Crystal; Space group; Case; Method; Remark; Result
AgZnZr; P4/nmm; -; r2SCAN; -; E_form -0.12 eV atom⁻¹
ZrIr2Ga; I4/mmm; -; r2SCAN; -; "lowest zone-center optical phonon frequency (negative if imaginary) 121.7 cm^-1; 300 K lattice-scattering resistivity in the basal plane 46.87 micro-ohm cm; phonon contribution to the c-axis resistivity at 300 K 4.521 micro-ohm cm; electron-phonon mass enhancement parameter λ 0.257; average distance an electron travels between collisions at 300 K 13.96 nm"
OPt2STe2; Cm; -; HSE12; -; density of states within about 0.4 eV of the Fermi energy 0.147 states/eV per atom
Al5AsN2P2; R3m; ε_[1-100] = -1%, uniaxial; PET-OMat-S (machine-learned potential); -; lowest zone-center optical phonon frequency (negative if imaginary) 49.54 cm^-1
La6Cu2SiGeSe14; P3; -3.6% uniaxial strain along [1-100], other dimensions held; r2SCAN; -; "strain energy 10.94 meV/atom; stress along the uniaxial loading direction (positive for tension) -3.931 GPa"
chalcopyrite ZnSnN2; I-42d; at 2.5 GPa; SevenNet-l3i5+D3(BJ) (machine-learned potential); -; volume 13.4 Å3/atom
Mg2S3TeZn2; Amm2; at 2 GPa; PET-OMat-S (machine-learned potential); without LO-TO splitting; top zone-centre optical mode 389 cm^-1
HgSb4Sn2Zn; I-4; -; r2SCAN; -; volume 33.2 Å3/atom